## InGaAlP3(110) (C2221, No. 20), 15.9 Å thick film
PBEsol results
electron affinity χ: 4.43 eV

## Ge3H, sheet, with Cl for the outermost H
PBEsol results
nearest-neighbor distance averaged over all atoms: 2.310 Å
distance between the outermost atomic planes: 11.64 Å
nearest-neighbour distance from a substitution site to the rest of the slab: 2.165 Å

## Al2AsP (P-4m2, No. 115)
HSE06 results
remark: doubtful: it includes the strain energy of another functional's geometry
ΔE_mix vs. F-43m AlP and F-43m AlAs: 7.362 meV per atom

## orthorhombic germanium(II) selenide, sheet, N = 4 layers
LDA results
remark: doubtful
cleavage energy: 0.37 J/m2

## NiCuAl2(110) (P4/mmm, No. 123), 6.1 Å thick film
PBE results
remark: doubtful: it includes the strain energy of another functional's geometry
surface energy σ: 1.24 J/m2

## Ga5AlAs6 (Pm, No. 6), Sn-for-Ga substitution (site 4 of 5), substitution level 1/10
LDA results
calculated largest energy gap near the Fermi level: 0.203 eV
calculated energy of the lowest unoccupied state relative to the highest occupied state: 0.000 eV

## L21 NbNi2Al(110), 4.2 Å thick film
LDA results
remark: doubtful
work function: 4.35 eV

## C15 Laves phase BaPd2 (Fd-3m, No. 227), Pt-for-Pd substitution, substitution level 1/16
AM05 results
average DOS within approximately ±0.4 eV of the Fermi level: 0.308 states/eV per atom